DFT results

Formula, Symmetry, Case, Functional, Remark, Result
AlBTe4Zn, I-4, -, DFT-LDA, -, electron effective mass m* 0.25 m_0
Ag2CdSiTe4, I-42m, -, PET-OMAD-S (machine-learned potential), -, C44 19.30 GPa; ν_VRH 0.348; polycrystalline P-wave velocity 3.342 km s⁻¹; transverse acoustic velocity vT in polycrystalline form 1.611 km s⁻¹; Debye temperature from elastic constants 172.2 K
Na3CrH6, R-3, -, GGA-PBEsol, doubtful: the cell is unstable against strain in DFT, C11 49.82 GPa; C12 33.77 GPa; C13 17.91 GPa; C33 60.82 GPa; C44 -2.84 GPa
CaCoO8S2, C2/m, -, PET-OMat-S (machine-learned potential), -, cell volume per atom 13 A^3/atom
Al3InS6, R3, -, r²SCAN, -, formation energy from the elements -1.1 eV per atom
PtRh, P4/mmm, -, GGA-PBEsol, -, calculated VBM–CBM gap 0.0 eV
Hf3S3Se2Te, P3m1, +1.5% biaxial strain in the (0001) plane, rVV10, -, "density of states within about 0.2 eV of the Fermi energy 0.198 states/eV per atom; strain energy per atom 4.352 meV atom⁻¹; average in-plane normal stress (+ tensile, − compressive) 1.886 GPa"
Bi2Cd2KNa, P4mm, -, PET-MAD-S 1.6 (machine-learned potential), -, cell volume per atom 31 A^3/atom
AgBaInZn, R3m, -, GGA-PBEsol, without LO-TO splitting, highest phonon wavenumber at q = 0 (without LO–TO splitting) 165 cm^-1
WNi4, I4/m, -2% uniaxial strain along [100], r²SCAN, -, density of states within about 0.2 eV of the Fermi energy 0.885 states/eV per atom; strain energy per atom 2.741 meV atom⁻¹; axial stress under uniaxial loading (tensile positive) -3.708 GPa
Al2Ga2N7Sc3, R-3m, -, PET-OMat-S (machine-learned potential), -, shear modulus (VRH average) 141.5 GPa; Young's modulus E in the Hill approximation 347.0 GPa; C11 425.8 GPa; C12 123.8 GPa; C13 83.31 GPa; C33 469.5 GPa
Zr2Si2TeSe, P4mm, -1% biaxial strain in the (110) plane, r²SCAN, -, strain along the (110) plane normal 0.310 %